{"compound": "ReVW2S8", "space_group": "Imm2", "system": "neutral H interstitial defect (H(i)), supercell size: 24 atoms", "method": "r2SCAN+rVV10", "largest shift of a host atom [Å]": 0.170}
{"compound": "Hg2Cd2MgS5", "space_group": "Imm2", "system": "neutral interstitial S (S(i)), supercell size: 30 atoms", "method": "r2SCAN", "largest shift of a host atom [Å]": 0.867}
{"compound": "GaAgSr2", "space_group": "P2_1/m", "system": "neutral vacant Ga site (VGa), supercell size: 32 atoms", "method": "r2SCAN", "largest shift of a host atom [Å]": 0.131}
{"compound": "Rh6SrAs4", "space_group": "P-6m2", "system": "neutral C interstitial defect (C(i)), supercell size: 33 atoms", "method": "r2SCAN", "largest shift of a host atom [Å]": 0.343}
{"compound": "ZrNb2Al", "space_group": "P4/mmm", "system": "neutral Nb interstitial, 32-atom cell", "method": "r2SCAN", "largest shift of a host atom [Å]": 0.473}
{"compound": "FeOsBaO6", "space_group": "P312", "system": "neutral interstitial O (O(i)), supercell size: 27 atoms", "method": "r2SCAN", "largest shift of a host atom [Å]": 0.196}
{"compound": "Sn2AlY", "space_group": "P4/mmm", "system": "neutral interstitial Al (Al(i)), supercell size: 32 atoms", "method": "r2SCAN", "largest shift of a host atom [Å]": 0.463}
{"compound": "AlIn5As6", "space_group": "P-1", "system": "neutral interstitial Al (Al(i)), supercell size: 36 atoms", "method": "r2SCAN", "largest shift of a host atom [Å]": 0.497}
{"compound": "Cs5Br3I2", "space_group": "C2/m", "system": "neutral F interstitial, 30-atom cell", "method": "r2SCAN", "largest shift of a host atom [Å]": 0.570}
{"compound": "InZnSc6", "space_group": "P4/mmm", "system": "neutral B interstitial defect (B(i)), supercell size: 32 atoms", "method": "r2SCAN", "remark": "doubtful: the cell, or its vacuum, may be too small for this result", "largest shift of a host atom [Å]": 0.934}
{"compound": "Mo6PtAl", "space_group": "P-4m2", "system": "neutral O interstitial, 32-atom cell", "method": "r2SCAN", "largest shift of a host atom [Å]": 0.258}
{"compound": "In8Mg3Ca3", "space_group": "C2/m", "system": "neutral O interstitial defect (O(i)), supercell size: 28 atoms", "method": "r2SCAN", "largest shift of a host atom [Å]": 0.222}
{"compound": "Y4Ge7", "space_group": "P21", "system": "neutral Ge vacancy (site 3 of 4), 44-atom cell", "method": "r2SCAN", "largest shift of a host atom [Å]": 1.812}
{"compound": "SrMg6Al2", "space_group": "P4/mmm", "system": "neutral N interstitial, 72-atom cell", "method": "r2SCAN", "largest shift of a host atom [Å]": 0.194}
{"compound": "SnGeO2", "space_group": "P4/nmm", "system": "neutral H interstitial, 32-atom cell", "method": "r2SCAN+rVV10", "largest shift of a host atom [Å]": 0.430}
{"compound": "Al3GaN3P", "space_group": "Cm", "system": "neutral O interstitial defect (O(i)), supercell size: 32 atoms", "method": "r2SCAN", "largest shift of a host atom [Å]": 0.411}
{"compound": "In2Ti6N", "space_group": "P-3m1", "system": "neutral O interstitial defect (O(i)), supercell size: 27 atoms", "method": "r2SCAN", "largest shift of a host atom [Å]": 0.253}
{"compound": "RuAgKF6", "space_group": "P312", "system": "neutral H interstitial defect (H(i)), supercell size: 27 atoms", "method": "r2SCAN", "largest shift of a host atom [Å]": 0.581}
{"compound": "Ga4Zn3PtLa2", "space_group": "P-4m2", "system": "neutral interstitial Zn (Zn(i)), supercell size: 30 atoms", "method": "r2SCAN", "largest shift of a host atom [Å]": 1.131}
{"compound": "TaTi5C5", "space_group": "P-1", "system": "neutral interstitial Ta (Ta(i)), supercell size: 33 atoms", "method": "r2SCAN", "largest shift of a host atom [Å]": 1.083}
{"compound": "RhZr6As2", "space_group": "P31m", "system": "neutral N interstitial defect (N(i)), supercell size: 27 atoms", "method": "r2SCAN", "largest shift of a host atom [Å]": 0.296}
{"compound": "TiHfGe2O8", "space_group": "P2", "system": "neutral H interstitial defect (H(i)), supercell size: 24 atoms", "method": "r2SCAN", "largest shift of a host atom [Å]": 0.182}
{"compound": "double perovskite NiMnLa2O6", "space_group": "P2_1/c", "system": "neutral interstitial O (O(i)), supercell size: 40 atoms", "method": "HSE06", "remark": "doubtful: the cells may differ in a second way, such as a distortion that only some of them made, so their differences needn't come from the stated change", "largest shift of a host atom [Å]": 0.671}
{"compound": "YBaSe2F", "space_group": "P4/mmm", "system": "neutral vacant Y site (VY), supercell size: 30 atoms", "method": "r2SCAN", "largest shift of a host atom [Å]": 1.049}
{"compound": "Cr2Ta4C3", "space_group": "P3m1", "system": "neutral interstitial Cr (Cr(i)), supercell size: 36 atoms", "method": "r2SCAN", "remark": "doubtful: the result may have an error that comes from the set-up or the analysis", "largest shift of a host atom [Å]": 1.872}
{"compound": "Cu8CaAs4", "space_group": "I4/m", "system": "neutral interstitial Cu (Cu(i)), supercell size: 26 atoms", "method": "r2SCAN", "largest shift of a host atom [Å]": 0.673}
{"compound": "CrW2TeO12", "space_group": "P1", "system": "neutral interstitial O (O(i)), supercell size: 32 atoms", "method": "HSE06", "largest shift of a host atom [Å]": 0.437}
{"compound": "SnPd2Ba5", "space_group": "Fmmm", "system": "neutral vacant Pd site (VPd) (site 2 of 2), supercell size: 32 atoms", "method": "PBEsol", "largest shift of a host atom [Å]": 0.192}
{"compound": "In3PAs2", "space_group": "P-3m1", "system": "neutral interstitial As (As(i)), supercell size: 24 atoms", "method": "PBEsol", "largest shift of a host atom [Å]": 2.431}
{"compound": "SnGe6Si", "space_group": "Cm", "system": "neutral Si vacancy (next to 4 Ge), 48-atom cell", "method": "r2SCAN", "largest shift of a host atom [Å]": 1.949}
{"compound": "La2Se2HF", "space_group": "P-6m2", "system": "neutral La interstitial, 24-atom cell", "method": "r2SCAN", "largest shift of a host atom [Å]": 1.290}
{"compound": "CsK2PdF5", "space_group": "P4/mbm", "system": "neutral F vacancy (6-fold site), 36-atom cell", "method": "HSE06", "largest shift of a host atom [Å]": 0.316}